Computed values

| crystal | system | functional | remark | segregation energy E_seg, referenced to the lowest-energy site in bulk Cu (negative means segregation is favorable) [eV] |
|---|---|---|---|---|
| interstitial N at the asymmetric 52.2° grain boundary (3 -4 0)/(2 -11 10) (Σ75) in fcc Cu | site ranked 47 of 90 from the most stable by a learned potential, 1.04 solute atoms per nm² | DFT-PBEsol | not checked against measurements; may depend on the cell's size | -0.41 |